A Hf atom (in Br3Hf; bonded to 3 Br, and to 3 O of the surface) of reacted HfBr4 (split into Br3Hf (on Hf and O) and Br (on Hf)) on hydroxylated m-HfO2(-111) with terminal and bridging OH coverages of 2.3 and 2.3 nm⁻² (θ = 0.76 nm⁻²) was studied in PBEsol ΔSCF on r²SCAN+rVV10 geometries (remark: its lab check passed, but had no case like this; other products may be lower; less sure for a transition metal in a compound), where its ΔBE(Hf 4f7/2) vs. the substrate peak equals 0.78 eV.